First-principles data

CoGePt, film, in (010) orientation,, about 9 Å thick, orientation given in the ordered crystal's axes, with nickel in place of the outermost cobalt by HSE06 (remark: doubtful) -> vacuum work function 4.92 eV
BrCr2ITe2, Pb_Cr (next to 2 Br and 4 Te) in a sheet, 1 in every 12 substituted by HSE06 (remark: doubtful) -> vacuum work function 6.09 eV
Ag5Sn in C2/m, (100) surface, 9.5 Å film by HSE06 -> vacuum work function 4.44 eV
GeLaNNi2 in #63, (100) face, 3.7 Å slab by PBEsol -> vacuum work function 3.38 eV
Bi2BrIO2, Bi_I^{×} in a sheet, supercell size: 24 atoms by PBEsol (remark: doubtful) -> vacuum work function 5.60 eV
Ge2Hf in #180, (0001) face, 21.0 Å slab by v2-sregTM -> vacuum work function 3.82 eV
IrRh3 in #221, (111) face, 4.4 Å slab by optB88-vdW -> vacuum work function 5.32 eV
MnTi2V2 in #139, (110) face, 8.5 Å slab by HSE06 -> vacuum work function 4.77 eV
Au4InMgSc2, film, in (11-20) orientation,, ~12 Å slab cut parallel to {110} of the cubic parent structure, with Ga occupying the outermost In sites by HSE06 -> vacuum work function 3.95 eV
Au2CuIn in #139, (100) face, 6.3 Å slab by LDA -> vacuum work function 4.68 eV
Co2Fe3Mn2, film, in (110) orientation,, about 11 Å thick, orientation given in the ordered crystal's axes, with nickel in place of the outermost cobalt by r2SCAN (remark: doubtful) -> vacuum work function 4.39 eV
Au3GaSn in #11, (010) face, 8.4 Å slab by GAM -> vacuum work function 4.39 eV
CIn2Ti4 in #141, (001) face, 12.7 Å slab by LDA -> vacuum work function 4.18 eV
BNi6Sn2 in #225, (111) face, 8.7 Å slab by PBEsol -> vacuum work function 4.85 eV
B19 IrW, (110) face, 5.9 Å slab by PBEsol -> vacuum work function 4.71 eV
AlIrMgTi in #216, (110) face, 17.5 Å slab by r2SCAN+SOC -> vacuum work function 4.15 eV